Calculated properties

HISS run on C DB backed by three Si atoms near the 4H-SiC(1-100)/SiO2 interface, Δz = 0.4 Å into 4H-SiC from interface 1 (remark: one site in one model; one charge is only metastable; the same calculation in HSE06 failed its lab check) finished: transition level above valence band of 4H-SiC (+1/0) = -0.26 eV